bare Ni(111), ordered monolayer of the phosphonic acid C11H25O4P (R-PO(OH)2 → RPO3H* + ½ H2, R = 11-hydroxyundecyl), 3.85 molecules per nm², 1 per cell by optB88-vdW on rev-vdW-DF2 geometries (remark: not checked against measurements) -> SAM formation energy per molecule vs the unfunctionalized surface and gas-phase precursor (negative if exothermic) -2.82 eV
β-Si₃N₄(0001) with surface group densities of 6.0 nm⁻² for NH₂ and 6.0 nm⁻² for NH, etch step (*N)2(*NH)Hf(NH2) + HF(g) → (*N)2(*NH)HfF + NH3(g) (HF replacing NH2; Hf in place of the reacting Si atom; the site also has a dative bond to *NH), supercell cross-section 1.50 nm² by HSE06-D3(BJ)//r2SCAN+rVV10 (remark: not checked against measurements) -> reaction energy from separated reactants to separated products -1.30 eV, adsorbed product complex energy with respect to the isolated reactants -1.77 eV, desorption energy of the gas-phase product 0.47 eV
clean Ge(111)-(2×2) with adatoms, reaction Sb(CH3)3(g) → Sb(CH3)2* + CH3* (dissociative adsorption; Sb(CH3)2 goes to the Ge adatom and CH3 to the Ge rest atom) at an adatom and the nearest rest atom (bare Ge and bare Ge), periodic surface cell, 1.66 nm² by r2SCAN+rVV10 -> length of the newly formed Sb-Ge bond in the product 2.67 Å, length of the newly formed C-Ge bond in the product 1.97 Å
sapphire (Al₂O₃), complex formed by chlorine replacing oxygen and lanthanum replacing aluminum, in the q = +1 charge state by r2SCAN (remark: such values missed their lab check) -> initial-state O 1s core-level shift ΔEB with respect to the perfect crystal for the atom at 3.7 Å from the defect centre 0.52 eV, initial-state O 1s core-level shift ΔEB with respect to the perfect crystal for the atom at 3.8 Å from the defect centre 0.68 eV, initial-state O 1s core-level shift ΔEB with respect to the perfect crystal for the atom at 3.9 Å from the defect centre 0.66 eV, initial-state O 1s core-level shift ΔEB with respect to the perfect crystal for the atom at 4.0 Å from the defect centre 0.40 eV, initial-state O 1s core-level shift ΔEB with respect to the perfect crystal for the atom at 4.9 Å from the defect centre 0.55 eV, initial-state O 1s core-level shift ΔEB with respect to the perfect crystal for the atom at 5.4 Å from the defect centre 0.53 eV
reaction 8/3 CoAl(s) + Co(tmeda)Cl2(g) → 2/3 AlCl3(s) + 2 AlN(s) + 11/3 Co(s) + 2 C(s) + 4 CH4(g), tmeda: tetramethylethylenediamine by r2SCAN+rVV10//rev-vdW-DF2 (remark: this method missed its lab check, putting depositions too far uphill) -> E_elec(products) − E_elec(reactants) -7.57 eV, Gibbs free energy of reaction at 200 °C and 1 bar partial pressure of each gas -9.66 eV, Gibbs free energy of reaction at 300 °C and 1 bar partial pressure of each gas -10.01 eV, Gibbs free energy of reaction at 400 °C and 1 bar partial pressure of each gas -10.35 eV
the aqueous oxidation of the Ge-H bond of Ge(SiH3)3-H (a cluster model of SiGe) by H2O2 with NH3, 3 further explicit waters, etchant at 1 mol/L, its parts already together, one-step oxidation by ωB97M-V/C-PCM//B3LYP-D4 (remark: this method missed its lab check; the change with temperature is unreliable; B3LYP-D4 and ωB97M-V disagree, so the saddle may be misplaced; probably too high, as this functional overestimates saddles with a long O-O bond; ωB97M-V's barriers for Ge and SiGe are far above those from measured etch rates) -> decadic logarithm of the Eyring–Polanyi rate per bond in s⁻¹ at 80 °C with the pre-formed etchant complex at 1 mol dm⁻³ -13.3
interstitial H in non-crystalline SnO₂, charge -1, as a hydroxyl whose O is bonded to Sn at 1.96 Å, with the next O 1.84 Å from H by r2SCAN (remark: a learned potential made the glass; this method's wavenumbers just missed their lab check) -> ω(O-H), harmonic stretch 3480 cm-1, R_O-H 0.976 Å, Bader charge of the hydrogen atom 0.60 e
bulk InP (F-43m) in which 3.12% of the indium sites are occupied by calcium (impurity density 6.1×10²⁰ cm⁻³), periodic dopant array, charge state q = 0, cell fixed to the undoped r2SCAN+rVV10 lattice, no SOC by r2SCAN (remark: not checked against measurements) -> calculated undoped host band gap 1.076 eV